Computed values

With optB88-vdW//rev-vdW-DF2, we obtain for the reaction Al(N(CH3)2)3* + ZrBr4* → Al(N(CH3)2)3Br* + ZrBr3* on Al-terminated D023-ZrAl3(110) (remark: the same calculation in rev-vdW-DF2 missed its lab check) a barrier height from the separately adsorbed reactants of 1.28 eV. Calculations on the reaction Mo(CH2CHCH2)Cp(CO)2* + O* → Mo(CH2CHCH2)(CO)2* + cyclo[CH(O)CHCHCHCH]* on Mo(321) with rev-vdW-DF2 (remark: this method missed its lab check; an adsorbate's ring lies on the surface, and has nearly left its metal; the barrier may be far too high, as the path may not begin at the reactant's lowest pose; only an estimate, as no saddle converged) yield a barrier height from the separately adsorbed reactants of 2.41 eV. Calculations on the reaction Ir(chd)* + O* → Ir(cyclo[CH2CHCHCHCHCH])* + OH* on Ir(100) (chd: 1,3-cyclohexadiene) with RPBE//rev-vdW-DF2 yield a barrier height from the separately adsorbed reactants of 1.07 eV. With RPBE//rev-vdW-DF2, we obtain for the reaction Ru(CH2CHCHCH2)(PhEt)* + O* → Ru(CH2CHCHCH2)* + cyclo[C(CH2CH3)(O)CHCHCHCHCH]* on Ru(0001) precovered with 7.5 O per nm² (1.59 nm² cell, PhEt: ethylbenzene) (remark: an adsorbate's ring lies on the surface, and has nearly left its metal; an adsorbed state may be short-lived; the barrier may be far too high, as the path may not begin at the reactant's lowest pose; the barrier may be too low, as DFT didn't follow the whole path; DFT didn't follow the whole path) a barrier height from the separately adsorbed reactants of 1.69 eV. With RPBE//rev-vdW-DF2, we obtain for the reaction Rh(hfac)(CO)2* + O* → Rh(CO)2* + CF3C(O)2CHC(CF3)O* on Rh(111) precovered with 7.6 O per nm² (1.57 nm² cell, hfac: hexafluoroacetylacetonate) (remark: the layer rearranges into a higher form than its reference, and a lower one may exist; the layer has a lower arrangement that the search missed; the search may have missed a lower arrangement of the layer; the barrier may be too low, as DFT didn't follow the whole path; DFT didn't follow the whole path) a barrier height from the separately adsorbed reactants of 2.95 eV. Calculations on the reaction Al(CH3CH(CH2)CH3)3Cl* + Ni(tmeda)Cl* → Ni(CH3CH(CH2)CH3)(tmeda)Cl* + Al(CH3CH(CH2)CH3)2Cl* on Al-terminated Ni2Al3(10-11) (tmeda: tetramethylethylenediamine) with optB88-vdW//rev-vdW-DF2 (remark: the same calculation in rev-vdW-DF2 missed its lab check; only an estimate, as no saddle converged; further bonds break past the saddle; the top lies below the separated reactants or products) yield a barrier height from the separately adsorbed reactants of 2.40 eV. Calculations on the reaction Ni(Me-amd)2* + H* → Ni(Me-amd)* + HMe-amd* on Ni/Si-terminated NiSi(111) precovered with 2.6 H per nm² (1.54 nm² cell, HMe-amd: N,N'-dimethylacetamidine, Me-amd: N,N'-dimethylacetamidinate) with r²SCAN+rVV10//rev-vdW-DF2 (remark: the same calculation in rev-vdW-DF2 missed its lab check on clean surfaces' barriers; the layer rearranges into a higher form than its reference, and a lower one may exist) yield a barrier height from the separately adsorbed reactants of 1.28 eV. Calculations on the MoCl5* + H* → MoCl4* + HCl* step on the (110) facet of tetragonal-phase MoSi2 with Mo/Si termination with rev-vdW-DF2 (remark: this method missed its lab check; the saddle is only one stage's, and another may be higher; DFT didn't follow the whole path) yield a barrier height from the separately adsorbed reactants of 1.97 eV.